Simulation summary

Q: What does DFT-PBEsol give for Mg2Zn3SeTe4 [R3m]?
A: The mean atomic volume is 28.6 Å3/atom.

Task: estimate the r2SCAN+D3(BJ)-ATM result for BaLa2O4 [Fd-3m].
Answer: heat of formation -3.44 eV atom⁻¹

Q: What does PBEsol+U give for BaFeSeO6 [P312]?
A: The minimum optical phonon frequency ω_min at the Γ point (imaginary modes negative) is 93.78 cm^-1.

Task: estimate the DFT-HSE06 result for LaCu2P2 [I4/mmm].
Answer: calculated band-gap energy 0.00 eV

Q: What does r2SCAN+D4 give for AuAsS2 [Pm]?
A: The heat of formation is -0.05 eV atom⁻¹.

Q: What does DFT-r2SCAN give for MgGa2Se4 [Cmcm]?
A: The density ρ is 5.471 g/cc, the ⟨dNN⟩ is 2.548 angstrom, the lattice parameter a is 3.788 angstrom, the unit-cell parameter b is 12.47 angstrom, the c-axis lattice parameter is 12.33 angstrom and the mean radius of the first coordination shell around the selenium site is 2.689 angstrom.

Task: estimate the DFT-PBEsol result for ordered AlAs0.25Sb0.75 [Amm2].
Answer: heat of formation -0.17 eV atom⁻¹

Q: What does DFT-PBEsol give for Sr2PdSn3 [Cm]?
A: The ⟨dNN⟩ (Pd site, 4-fold coordination) is 2.737 angstrom.

Q: What does MACE-MPA-0 (machine-learned potential) give for MnNi7 [Fm-3m] (-0.75% biaxial strain in the (001) plane) (remark: without LO-TO splitting)?
A: The highest optical phonon frequency at Γ is 289 cm^-1.

Task: estimate the DFT-PBEsol result for Li2Ga2STe3 [C2].
Answer: hole effective mass (harmonic mean over directions) 0.367 m_0, Hill-averaged shear modulus GH 14.79 GPa, Hill-averaged Young's modulus 38.58 GPa, Poisson's ratio (Hill) 0.304 and longitudinal sound velocity vl (polycrystalline) 3.442 km/s

Q: What does DFT-r2SCAN give for Sn3CdSSe3 [R3m]?
A: The mean atomic volume is 25.8 Å3/atom.

Q: What does SevenNet-0 (machine-learned potential) give for Ta2WN3 [Amm2]?
A: The compression modulus is 332 GPa.

Task: estimate the PET-OMat-S (machine-learned potential) result for Hf6Al3CN2 [C2/m].
Answer: mean atomic volume 16.1 Å3/atom

Task: estimate the DFT-r2SCAN result for Sn2PbO6 [Cm].
Answer: heat of formation -1.50 eV atom⁻¹

Task: estimate the PET-OMAD-S (machine-learned potential) result for Ca3CuAl3Sn2 [P-62m].
Answer: minimum optical phonon frequency ω_min at the Γ point (imaginary modes negative) 96.11 cm^-1

Task: estimate the DFT-PBEsol result for Sr2Pd2Mn2SiGe3 [C2].
Answer: mean bond length at the Ge site for 5-fold coordination 2.526 angstrom and mean bond length at the Si site for 5-fold coordination 2.461 angstrom